Calculated properties

anatase TiO₂ (I4₁/amd, tetragonal), Al–Y defect pair (Al_Ti–Y_Ti), q = -2
functional: r²SCAN
remark: such values missed their lab check, which had only other elements
initial-state ΔEB(Ti 2p), defective minus perfect crystal, for a single atom 3.0 Å from the defect centre (lower signed value of 2 site types there): -0.60 eV
Ti 2p BE(defective) − BE(pristine), initial state only, single atom, higher-valued of 2 kinds of site at 3.0 Å from the defect centre: -0.40 eV
mean initial-state Ti 2p binding energy shift of 2 atoms at 4.1 Å from the defect centre, relative to the pristine crystal: -0.18 eV
Ti 2p binding energy shift relative to defect-free bulk in the initial-state approximation (single atom 4.8 Å from the defect centre): -0.47 eV